β-Si3N4(0001) substrate with reactive-site densities of 6.0 NH2/nm² and 6.0 NH/nm², reaction N-H* + Ni(acac)2 → N-Ni(acac)* + Hacac (first ligand exchange), lateral cell area of 1.50 nm² / transition-state theory on rev-vdW-DF2//r²SCAN+rVV10 (remark: r2SCAN+rVV10 missed its lab check on barriers; a spin crossing wasn't calculated; the products lie above the transition state) / log10 k_ads→TS (k in s⁻¹) at 100 °C -9.5 / log10 k_ads→TS (k in s⁻¹) at 200 °C -4.8 / log10 k_ads→TS (k in s⁻¹) at 300 °C -1.7 / log10 k_ads→TS (k in s⁻¹) at 400 °C 0.5